formula & space group & theory & average net Bader charge per Li atom [e] & average net Bader charge per Eu atom [e] & average net Bader charge per Si atom [e] & average net Bader charge per O atom [e] \\
\hline
Li2EuSiO4 & P3_121 & r²SCAN & 0.89 & 1.58 & 3.29 & -1.66 \\